| Compound | Symmetry | System | Theory | Remark | Result |
|---|---|---|---|---|---|
| NaTaOCl4 | C2/m | two-dimensional crystal, 2 layers | HSE06+D3 | doubtful: the cells may differ in a second way, such as a distortion that only some of them made, so their differences needn't come from the stated change | calculated band gap 4.38 eV |
| Y3Zn4Al7 | P-1 | neutral Y-on-Al antisite (next to 5 Al, 2 Y and 3 Zn), 28-atom cell, from the pure elements | PBEsol | - | formation energy 1.48 eV |
| HgGa2Se2 (010) surface | C2/m | 9.3 Å film | LDA | - | ionization potential 5.21 eV |
| BaIrAs2 | Cmcm | (001) surface, 6.8 Å film | r2SCAN | - | density of states within about 0.2 eV of the Fermi level 0.791 states/eV per atom |